Computed values

We ran r2SCAN+rVV10 on Li(NH3)B3H8 (space group Cc, No. 9) and found that its average self-force constant of Li is 63 N/m, its average self-force constant of B is 463 N/m, its average self-force constant of N is 802 N/m and its average self-force constant of H is 182 N/m.
We ran r2SCAN meta-GGA on Ca2MgAsP (space group Cmc2_1, No. 36) and found that its average self-force constant of Ca is 73 N/m, its average self-force constant of Mg is 102 N/m, its average self-force constant of As is 97 N/m and its average self-force constant of P is 111 N/m.